Simulation summary

1. BiSn5Se6 in C2/m, monoclinic, (0 1 0)-oriented surface, 12.4 Å thick layer: vdW-DF-C09 density of states within about 0.2 eV of the Fermi level 0.310 states/eV per atom
2. Ga2AgAu2Sc in P-3m1, trigonal: PET-OMAD-S (machine-learned potential) bulk modulus 106 GPa
3. SnAl5Sr3Ba2 in P-6m2, hexagonal, cadmium at the aluminum position (3-fold site), 1/20 substitution: HSE06 hybrid DFT (remark: doubtful) density of states within about 0.4 eV of the Fermi level 0.285 states/eV per atom
4. TaSi2 in P3212, Sb substituting for Ta, 1 in 9: vdW-DF3-opt2 (remark: doubtful: it includes the strain energy of another functional's geometry) substitution energy 5.38 eV
5. CdPbI4 in C2/m, monoclinic, nanosheet, 2 monolayers: DFT-LDA electron affinity 4.32 eV
6. tantalum monoarsenide in P63/mmc, hexagonal, (10-10)-oriented surface, 11.6 Å thick layer: SOGGA density of states within about 0.2 eV of the Fermi level 0.602 states/eV per atom
7. GeCu2O4 in Fddd, orthorhombic: r2SCAN meta-GGA lattice constant a 7.879 Å, lattice constant b 7.879 Å, lattice constant c 9.773 Å
8. Al3In4P3As4 in Cm, monoclinic, tin at the indium position (site 3 of 4), 1/12 substitution: r2SCAN meta-GGA lattice constant a 7.162 Å, lattice constant b 4.136 Å, lattice constant c 23.78 Å, mean distance from the doped site to its 4 nearest neighbours 2.609 Å, change in volume per atom 0.740 %
9. Au7Pd3 in C2/m, monoclinic, platinum at the gold position (site 3 of 4), 14.3% Pt-doped: OFR2 density of states within about 0.4 eV of the Fermi level 0.606 states/eV per atom
10. CsCu4Se3 in P4/mmm, neutral Se vacancy (4-fold site), 32-atom cell, from the pure elements: HSE06 hybrid DFT (remark: doubtful: it includes the strain energy of another functional's geometry) defect formation energy 1.91 eV
11. K2SbBr5 in C2, monoclinic, (1 0 0)-oriented surface, 11.8 Å thick layer: DFT-LDA electron affinity 4.02 eV
12. AlNiCo2 in I-4m2, tetragonal, (1 0 0)-oriented surface, 3.6 Å thick layer: PBEsol+SOC calculated band gap 0.00 eV
13. V2Ta4C3 in P3m1, trigonal, neutral vacant carbon site (site 2 of 3), supercell size: 36 atoms: MS-B86bl density of states within about 0.4 eV of the Fermi level 0.534 states/eV per atom
14. TiWO4 in P21212, orthorhombic, (1 0 0)-oriented surface, 9.3 Å thick layer: SOGGA (remark: doubtful: it includes the strain energy of another functional's geometry) surface energy 1.31 J/m²
15. Sr5Si4 in C2/m, monoclinic: r2SCAN meta-GGA energy of formation -0.49 eV per atom
16. ordered CdSe0.375S0.125Te0.5 in Pm, monoclinic: DFT-LDA (remark: doubtful: it includes the strain energy of another functional's geometry) energy of mixing from Cd2SeTe and Cd2STe in the R3m structure 0.510 meV/atom